First-principles data

LaMgPt₂P₂ [P3̄m1] / r2SCAN meta-GGA / number of 5d electrons per lanthanum atom in filled states: 2.1 / La 5d-band center vs. EF (occupied states): -3.26 eV / number of 4f electrons per lanthanum atom in filled states: 0.2 / La 4f-band center vs. EF (occupied states): -2.04 eV / number of 5d electrons per platinum atom in filled states: 9.1 / Pt 5d-band center vs. EF (occupied states): -3.78 eV
Tl₄CaPu₃O₁₂ [Im3̄m] / r2SCAN+U / number of 5f electrons per plutonium atom in filled states: 4.7 / DOS-weighted average of E − E_VBM over occupied Pu 5f states: -2.15 eV / number of 2p electrons per oxygen atom in filled states: 4.6 / DOS-weighted average of E − E_VBM over occupied O 2p states: -2.67 eV
CaIn₅O₈ [F4̄3m] / r2SCAN meta-GGA / number of 5s electrons per indium atom in filled states: 0.7 / In 5s-band center vs. EF (occupied states): -7.27 eV / number of 5p electrons per indium atom in filled states: 0.7 / In 5p-band center vs. EF (occupied states): -5.84 eV / number of 2p electrons per oxygen atom in filled states: 5.0 / O 2p-band center vs. EF (occupied states): -5.16 eV
Ba2Pt6AlP [R-3m] / r2SCAN meta-GGA / number of 3p electrons per phosphorus atom in filled states: 3.8 / P 3p-band center vs. EF (occupied states): -5.07 eV
Zr₂ZnGe [P2₁/m] / r2SCAN meta-GGA / number of 4p electrons per germanium atom in filled states: 3.4 / Ge 4p-band center vs. EF (occupied states): -2.83 eV
Ba₆Te₃SeS₂ [C2/m] / r2SCAN+rVV10 / number of 4p electrons per selenium atom in filled states: 5.5 / DOS-weighted average of E − E_VBM over occupied Se 4p states: -1.32 eV / number of 3p electrons per sulfur atom in filled states: 5.5 / DOS-weighted average of E − E_VBM over occupied S 3p states: -1.46 eV
Fr₂CaSnCl₆ [Fm3̄m] / r2SCAN+rVV10 / number of 5s electrons per tin atom in filled states: 1.9 / DOS-weighted average of E − E_VBM over occupied Sn 5s states: -4.23 eV / number of 5p electrons per tin atom in filled states: 1.3 / number of 3p electrons per chlorine atom in filled states: 5.7 / DOS-weighted average of E − E_VBM over occupied Cl 3p states: -2.41 eV
La₆C₂NCl₃ [C2/m] / r2SCAN meta-GGA / number of 5d electrons per lanthanum atom in filled states: 1.9 / La 5d-band center vs. EF (occupied states): -2.27 eV / number of 4f electrons per lanthanum atom in filled states: 0.2 / La 4f-band center vs. EF (occupied states): -2.30 eV / number of 2p electrons per carbon atom in filled states: 3.0 / C 2p-band center vs. EF (occupied states): -1.77 eV
La3Mg4Zn4 [Immm] / r2SCAN meta-GGA / number of 5d electrons per lanthanum atom in filled states: 2.9 / La 5d-band center vs. EF (occupied states): -1.41 eV / number of 4f electrons per lanthanum atom in filled states: 0.1 / La 4f-band center vs. EF (occupied states): -0.87 eV / number of 3d electrons per zinc atom in filled states: 10 / Zn 3d-band center vs. EF (occupied states): -7.20 eV
Rb₃Tb₃NpS₈ [R3̄m] / r2SCAN+rVV10 / number of 4p electrons per rubidium atom in filled states: 6.0 / DOS-weighted average of E − E_VBM over occupied Rb 4p states: -10.62 eV / number of 5d electrons per terbium atom in filled states: 1.8 / number of 6d electrons per neptunium atom in filled states: 2.3 / number of 5f electrons per neptunium atom in filled states: 3.9 / DOS-weighted average of E − E_VBM over occupied Np 5f states: -0.79 eV
Ag₄Au₅Ga [P1̄] / r2SCAN meta-GGA / number of 4d electrons per silver atom in filled states: 9.9 / Ag 4d-band center vs. EF (occupied states): -4.74 eV / number of 5d electrons per gold atom in filled states: 9.7 / Au 5d-band center vs. EF (occupied states): -4.51 eV / number of 4s electrons per gallium atom in filled states: 1.5 / Ga 4s-band center vs. EF (occupied states): -6.41 eV
MnNiRh₄Ga₂ [P4/mmm] / r2SCAN meta-GGA / number of 4s electrons per gallium atom in filled states: 1.2 / Ga 4s-band center vs. EF (occupied states): -7.38 eV / number of 4p electrons per gallium atom in filled states: 2.3 / Ga 4p-band center vs. EF (occupied states): -3.99 eV
Y₃Zr₂Sb₃ [P6₃/mcm] / r2SCAN+rVV10 / number of 5p electrons per antimony atom in filled states: 3.7 / Sb 5p-band center vs. EF (occupied states): -3.39 eV
Sr₃TeSe₂ [Immm] / r2SCAN+rVV10 / number of 5s electrons per tellurium atom in filled states: 1.8 / DOS-weighted average of E − E_VBM over occupied Te 5s states: -9.66 eV / number of 5p electrons per tellurium atom in filled states: 5.5 / DOS-weighted average of E − E_VBM over occupied Te 5p states: -1.21 eV / number of 4p electrons per selenium atom in filled states: 5.5 / DOS-weighted average of E − E_VBM over occupied Se 4p states: -1.48 eV
BiZnF₅ [C2/c] / r2SCAN meta-GGA / number of 6s electrons per bismuth atom in filled states: 1.9 / DOS-weighted average of E − E_VBM over occupied Bi 6s states: -7.35 eV / number of 6p electrons per bismuth atom in filled states: 0.9 / DOS-weighted average of E − E_VBM over occupied Bi 6p states: -4.39 eV / number of 3d electrons per zinc atom in filled states: 9.9 / DOS-weighted average of E − E_VBM over occupied Zn 3d states: -3.66 eV
MgSbAsO₆ [P3̄1c] / r2SCAN meta-GGA / number of 4p electrons per arsenic atom in filled states: 1.1 / DOS-weighted average of E − E_VBM over occupied As 4p states: -5.24 eV / number of 2p electrons per oxygen atom in filled states: 5.0 / DOS-weighted average of E − E_VBM over occupied O 2p states: -2.49 eV
Na₄TeO₅ [P1̄] / r2SCAN meta-GGA / number of 5s electrons per tellurium atom in filled states: 0.7 / DOS-weighted average of E − E_VBM over occupied Te 5s states: -8.76 eV / number of 5p electrons per tellurium atom in filled states: 1.3 / DOS-weighted average of E − E_VBM over occupied Te 5p states: -4.63 eV / number of 2p electrons per oxygen atom in filled states: 5.2 / DOS-weighted average of E − E_VBM over occupied O 2p states: -1.66 eV
TmAuIn [P6̄2m] / r2SCAN meta-GGA / number of 5d electrons per thulium atom in filled states: 2.1 / Tm 5d-band center vs. EF (occupied states): -2.71 eV / number of 5d electrons per gold atom in filled states: 9.5 / Au 5d-band center vs. EF (occupied states): -5.39 eV / number of 5s electrons per indium atom in filled states: 1.2 / In 5s-band center vs. EF (occupied states): -6.20 eV
BaScSe₂F [P4/mmm] / r2SCAN meta-GGA / number of 2p electrons per fluorine atom in filled states: 5.6 / DOS-weighted average of E − E_VBM over occupied F 2p states: -5.80 eV
In₃Ga₅ [P4/mmm] / r2SCAN meta-GGA / number of 4p electrons per gallium atom in filled states: 1.7 / Ga 4p-band center vs. EF (occupied states): -4.29 eV
NaFeZr2F11 [C2/m] / r2SCAN+U / number of 3d electrons per iron atom in filled states: 6.1 / DOS-weighted average of E − E_VBM over occupied Fe 3d states: -3.25 eV / number of 4d electrons per zirconium atom in filled states: 1.5 / DOS-weighted average of E − E_VBM over occupied Zr 4d states: -6.44 eV / number of 2p electrons per fluorine atom in filled states: 5.6 / DOS-weighted average of E − E_VBM over occupied F 2p states: -5.30 eV
K₃CdZn₂F₉ [P3̄m1] / r2SCAN meta-GGA / number of 2p electrons per fluorine atom in filled states: 5.8 / DOS-weighted average of E − E_VBM over occupied F 2p states: -2.62 eV
Np₂Tc₃Si₄ [P2₁/c] / r2SCAN meta-GGA / number of 6d electrons per neptunium atom in filled states: 2.8 / Np 6d-band center vs. EF (occupied states): -3.26 eV / number of 5f electrons per neptunium atom in filled states: 4.1 / Np 5f-band center vs. EF (occupied states): -0.93 eV / number of 4d electrons per technetium atom in filled states: 6.2 / Tc 4d-band center vs. EF (occupied states): -2.51 eV
La₅Sn₃Se [P6₃/mcm] / r2SCAN meta-GGA / number of 5p electrons per tin atom in filled states: 3.0 / Sn 5p-band center vs. EF (occupied states): -1.47 eV / number of 4p electrons per selenium atom in filled states: 4.4 / Se 4p-band center vs. EF (occupied states): -4.03 eV